DFT results

Crystal & Space group & Case & Theory & Shear modulus (Hill average) [GPa] & Young's modulus (Hill average) [GPa] & Elastic constant C11 [GPa] & Elastic constant C12 [GPa] & Elastic constant C44 [GPa] & Poisson's ratio (Hill average) \\
\hline
RbCdCl$_{3}$ & Pm-3m & at the lattice parameters of RbMnCl$_{3}$ & MACE-MPA-0 (machine-learned potential) & 17.44 & 46.92 & 90.00 & 30.89 & 12.07 & 0.345 \\